Computed values

According to r2SCAN+rVV10, trigonal Pb3Cl2Br4 (space group No. 164) (on the lattice of Sn3Cl2Br4) has a calculated lowest direct bandgap of 3.008 eV. At the r2SCAN meta-GGA level, AgC5N6H3 (space group P21/c) (-1.2% uniaxial strain along [001]) shows a calculated lowest direct bandgap of 1.951 eV. According to rev-vdW-DF2, orthorhombic SO2 (space group No. 41) (at 1.5 GPa) has a calculated lowest direct bandgap of 3.068 eV. At the SCAN0 level, monoclinic ordered CaBiO2I0.25Br0.75 (space group No. 8) shows a calculated lowest direct bandgap of 5.360 eV.